Cd2InSbO6 (R3), +2.25% uniaxial strain along [0001]
functional: PBEsol
electron effective mass m*: 0.15 m0

Ti4O5 (I4/m), +3% uniaxial strain along [001], other dimensions held
functional: PET-OMAD-S (machine-learned potential)
energy relative to the unstrained structure: 12.12 meV per atom
uniaxial tensile stress (negative in compression): 12.47 GPa

CuHgScTe3 (Cm)
functional: TASK
remark: doubtful
hole effective mass (harmonic mean over directions): 0.487 m0

Cu3AsSe3 (R3c)
functional: r2SCAN
heat of formation: -0.12 eV/atom
experiment: Cu3AsSe3 (phase not stated): formation enthalpy -151.5 kJ/mol (298 K, EMF)